{"compound": "the product complex of the gas-phase silylation InF3 + SiHCl3 → In(SiCl3)F2 + HF", "system": "singlet", "method": "ωB97X-D3(BJ)", "In-F distance (bond that the reaction breaks) [Å]": 2.34, "In-F Mayer bond order (bond that the reaction breaks)": 0.28, "H-Si distance (bond that the reaction breaks) [Å]": 4.13, "H-Si Mayer bond order (bond that the reaction breaks)": 0.00, "In-Si distance (bond that the reaction forms) [Å]": 2.50, "In-Si Mayer bond order (bond that the reaction forms)": 0.90}